Calculated properties

r²SCAN run on hexagonal La2O3 [P-3m1], F on O's site next to interstitial O (remark: the host may rearrange around F_O–O_i(+1); F_O–O_i(-1) has rearranged away from the named sites) finished: trap level E_t − E_v (-/+) = 0.78 eV
r²SCAN+rVV10 run on Sb2Te3 [C2/m], (001) surface, ending in 2 Te over Sb finished: mean of the two principal surface stresses (tension positive) = 0.2 N/m
r²SCAN run on Ca2Ge3O8 [C2/m], self-trapped electron finished: polaron stabilization energy = 0.02 eV, level position below the CBM = 1.85 eV, lattice distortion energy = 1.83 eV
r²SCAN with HSE06 band edges run on Sr₂ScGaS₅ [Cmc2₁], Ga monovacancy, in the growth that favours it most finished: ΔE_f(q = -3) with the Fermi energy at the VBM = 6.52 eV
r²SCAN+rVV10 with HSE06 band edges run on Mo₂SeS₃ [P3m1], Nb dopant on a Mo site, site 1a at 0 0 0 finished: acceptor ionization energy (-/0) = 0.09 eV, trap depth E_c − E_t (-/0) = 1.08 eV
r²SCAN run on wurtzite ZnO, Cu dopant on a Zn site finished: trap level E_t − E_v (0/+) = 0.05 eV
r²SCAN run on Ti₃NiIr₂GaAl₂(131) surface [Amm2], outermost layer NiAl, subsurface TiGaAl and, on the other side, outermost layer 2 Ir, subsurface 2 Ti finished: average surface formation energy = 2.10 J m-2, average of the principal surface stresses (mean of both faces, tension positive) = 1.8 N/m
r²SCAN run on La₂C₂Cl(101) surface [C2/c], outermost layer La, subsurface C₂Cl finished: WF = 1.6 eV
r²SCAN with HSE06 band edges run on Ca₄GeN₄ [P2₁/c], Ni dopant on a Ge site, in the growth that favours it most (remark: further charges may be stable) finished: midgap formation energy = 2.08 eV
r²SCAN run on CuAu-I-type MnPd, Mn/Pd site exchange, charge: 0 finished: ΔE for site exchange of a nearby atom pair = 1.37 eV
r²SCAN with HSE06 band edges run on olivine-type Ca₂GeO₄, Ca monovacancy, site 4a at 0 0 0 (remark: further charges may be stable) finished: emission bandwidth at 300 K for electron capture by a center of charge -1 = 0.68 eV
HSE06 run on HfZrO₄ [P2₁], H in an interstitial position (remark: further charges may be stable) finished: trap level E_t − E_v (-/+) = 4.02 eV, trap depth E_c − E_t (-/+) = 1.72 eV